DFT (r2SCAN) gives UAlGe2 in #123 a mean energy for a set of vacant lattice sites of 1.21 eV.
DFT (r2SCAN) gives an interstitial O atom (O_i) in ordered Zr0.5Ti1.5Ge in #107 (remark: in a cell of 24 atoms) a single-atom oxygen binding energy in the host of 4.72 eV and a partial atomic volume of a single added O atom of 4.1 Å^3.
GW (G0W0 from r2SCAN) predicts that Mo7SF48 in #229 (start: r²SCAN) has a calculated bandgap of 8.88 eV.
DFT (r2SCAN) gives Rb3SmF6 in #14 an average volume per atom of 21.4 Å³/atom.
the study of a defect (r2SCAN, against HSE06's band edges) gives a Fe-for-Al substitution (Fe_Al) in Cu2InAlSeS3 in #1 a defect formation energy E_f (E_F at midgap, most favorable chemical potentials) of 0.08 eV and a defect formation energy at mid-gap on the lowest-energy site under the most favorable growth conditions of 0.08 eV.
DFT (r2SCAN) gives the (201) surface of Ti2MoB2 in #127 a work function φ of 4.20 eV.
r2SCAN+rVV10 gives the (210) surface of CaMgTl in #62 a surface energy γ of 0.82 J/m^2.
r2SCAN+rVV10 gives BaTm2Se4 in #62 (remark: 4f moments left out) a magnetic moment of 0.00 μB/atom.
DFT (r2SCAN) predicts that wurtz-stannite Ag2CdGeS4 has a crystal density of 4.78 g/cc, an energy above the lowest-energy combination of other phases of -10 meV per atom and a cohesive energy of 3.26 eV per atom. Experimentally, it has a density of 4.8334 g/cm³ (orthorhombic, Pmn2_1, X-ray density).
DFT (r2SCAN) predicts that Sr8Y3Cu8GaNb4O32 in Imm2 has a crystal density of 5.88 g/cc, an energy above the lowest-energy combination of other phases of 34 meV per atom and a cohesive energy of 5.70 eV per atom.
hybrid DFT (HSE06) predicts that Li2ZnSnTe4 in #121 has a calculated minimum direct band gap of 1.39 eV and a calculated band gap including spin-orbit coupling of 1.06 eV.
DFT (r2SCAN) gives the (100) surface of Mn5Ga2Si in #63 a surface energy γ of 1.63 J/m^2.
the study of a defect (r2SCAN, against HSE06's band edges) predicts that an interstitial Na atom (Na_i) in magnesium silicide in #225 has a defect formation energy E_f (E_F at midgap, most favorable chemical potentials) of 0.47 eV and an interstitial formation energy at mid-gap (elemental reference) of 0.47 eV.
r2SCAN+rVV10 predicts that Ca3Mg7Pd4 in #12 has a G of 22 GPa and a Young's modulus of 58 GPa.
DFT (r2SCAN) predicts that Ba16MnHf7O32 in P4/mmm has a G of 62 GPa and a Young's modulus of 157 GPa.
r2SCAN+rVV10 gives CsK2BS3 in #59 a crystal density of 2.47 g/cc, an energy above the lowest-energy combination of other phases of 43 meV per atom and a cohesive energy of 3.80 eV per atom.